Calculated properties

We ran PW91 on a neutral As vacancy in CsSr₂AsCl₂ in P-6m2 (supercell size: 24 atoms) (remark: doubtful: the moment doesn't fit the electron count, so bands are partly filled on this k-mesh) and found that its total spin magnetic moment of the cell is 0.780 μ_B and its highest spin magnetic moment among all atomic sites is 0.019 μ_B. When an Ag-for-Pb substitution in beta-PbF₂ (substituted fraction x = 1/8) is calculated with LDA, the total spin magnetic moment of the cell is 0.910 μ_B and the highest spin magnetic moment among all atomic sites is 0.227 μ_B. When an In-for-Si substitution (site 4 of 5) in GeSi₅N₈ in Pm (substituted fraction x = 1/10) is calculated with HSE06 (remark: doubtful: the k-mesh, or the interpolation on it, may be too coarse), the total spin magnetic moment of the cell is 0.500 μ_B. We ran PBEsol on a C-for-N substitution (next to 3 Al and 3 Y) in Y₂Sc₂AlN₅ in R3m (dopant: C, 20%) (remark: doubtful) and found that its total spin magnetic moment of the cell is 0.337 μ_B and its highest spin magnetic moment among all atomic sites is 0.138 μ_B. When a Pb-for-Bi substitution (site 1 of 2) in ScBi₂GaO₆ in R3 (substituted fraction x = 1/8) is calculated with PBEsol, the total spin magnetic moment of the cell is 0.997 μ_B and the highest spin magnetic moment among all atomic sites is 0.197 μ_B. When a C-for-N substitution (site 10 of 16) in Si₅Ge₇N₁₆ in P1 (substituted fraction x = 1/16) is calculated with AM05, the total spin magnetic moment of the cell is 0.998 μ_B and the highest spin magnetic moment among all atomic sites is 0.371 μ_B. When a Ge-for-As substitution in chalcopyrite MgSiAs₂ in I-42d (substituted fraction x = 1/16) is calculated with optB88-vdW, the total spin magnetic moment of the cell is 0.997 μ_B and the highest spin magnetic moment among all atomic sites is 0.244 μ_B. When Te substituting for P in AlP in Imm2 (under +0.8% of biaxial strain in the (110) plane, 1 in 16) is calculated with PBE (remark: doubtful), the total spin magnetic moment of the cell is 0.107 μ_B and the highest spin magnetic moment among all atomic sites is 0.001 μ_B. When Pb substituting for In in InGaSe2 in R3m (1 in 7) is calculated with PBE+D3(BJ) (remark: doubtful), the total spin magnetic moment of the cell is 0.478 μ_B and the highest spin magnetic moment among all atomic sites is 0.083 μ_B. When C substituting for N (next to 2 Ge) in NaLiGe2Si2N6 in Cm (8.33% C) is calculated with PBE, the total spin magnetic moment of the cell is 1 μ_B and the highest spin magnetic moment among all atomic sites is 0.410 μ_B. When a neutral Zn vacancy in MgZnF4 in Cmmm (under -2% of biaxial strain in the (001) plane ({001} on the underlying tetragonal axes), 24-atom cell) is calculated with LDA, the total spin magnetic moment of the cell is 2 μ_B and the highest spin magnetic moment among all atomic sites is 0.309 μ_B. When a neutral Al vacancy (site 1 of 3) in GaAl₃O₆ in R3 (supercell size: 40 atoms) is calculated with PBEsol (remark: doubtful), the total spin magnetic moment of the cell is 3 μ_B. When a Fe-for-Mo substitution in a sheet of MoS₂ (dopant: Fe, 25%) is calculated with LDA, the total spin magnetic moment of the cell is 2 μ_B and the highest spin magnetic moment among all atomic sites is 1.681 μ_B. We ran vdW-DF-cx on neutral H at an interstitial site in zinc blende ZnS (supercell size: 32 atoms) and found that its total spin magnetic moment of the cell is 0.926 μ_B and its highest spin magnetic moment among all atomic sites is 0.318 μ_B. When a Cl-for-O substitution (site 2 of 2) in SrCaAu₄O₈ in I-4 (dopant: Cl, 6.25%) is calculated with PBE+D3 (remark: doubtful: the moment doesn't fit the electron count, so bands are partly filled on this k-mesh), the total spin magnetic moment of the cell is 0.831 μ_B and the highest spin magnetic moment among all atomic sites is 0.191 μ_B. We ran PBEsol on neutral interstitial Nb in Na₂TaNbO₆ in C2 (supercell size: 30 atoms) and found that its total spin magnetic moment of the cell is 1 μ_B and its highest spin magnetic moment among all atomic sites is 0.540 μ_B. We ran r²SCAN+D3(BJ)-ATM on a neutral Al vacancy (5-fold site) in Al₂O₃ in R3m (supercell size: 35 atoms) and found that its total spin magnetic moment of the cell is 3 μ_B and its highest spin magnetic moment among all atomic sites is 0.514 μ_B. We ran PBEsol on a Fe-for-Co substitution (next to 6 Co, 6 Ge and 1 Si) in Co₄SiGe₃ in R3 (biaxially strained by -1% in the (0001) plane ({111} in cubic notation), 12.5% replaced by iron) and found that its total spin magnetic moment of the cell is 1.048 μ_B and its highest spin magnetic moment among all atomic sites is 0.561 μ_B. When a N-for-O substitution in TiO₂ in P3₁21 (substituted fraction x = 1/18) is calculated with LDA, the total spin magnetic moment of the cell is 1 μ_B and the highest spin magnetic moment among all atomic sites is 0.712 μ_B. We ran PW91 on a S-for-N substitution (next to 1 Al and 4 Sc) in ScAl₂N₃ in P-3m1 (substituted fraction x = 1/18) (remark: doubtful: the moment doesn't fit the electron count, so bands are partly filled on this k-mesh) and found that its total spin magnetic moment of the cell is 0.750 μ_B and its highest spin magnetic moment among all atomic sites is 0.094 μ_B. We ran LDA on an As-for-Te substitution in wurtzite MgTe (substituted fraction x = 1/18) (remark: doubtful: the moment doesn't fit the electron count, so bands are partly filled on this k-mesh) and found that its total spin magnetic moment of the cell is 0.750 μ_B and its highest spin magnetic moment among all atomic sites is 0.314 μ_B. When a neutral As antisite on the In site (next to 1 As and 3 P) in In₂Ga₃PAs₄ in Cm (supercell size: 30 atoms) is calculated with HSE06 (remark: doubtful), the total spin magnetic moment of the cell is 0.005 μ_B. We ran PBEsol on H substituting for O (4-fold site) in YNbO4 in P2/c (1 in 16) and found that its total spin magnetic moment of the cell is 1 μ_B and its highest spin magnetic moment among all atomic sites is 0.409 μ_B. We ran PBE on a neutral Si vacancy in willemite-II Si₃N₄ in I-43d (supercell size: 28 atoms) and found that its total spin magnetic moment of the cell is 4 μ_B and its highest spin magnetic moment among all atomic sites is 0.233 μ_B.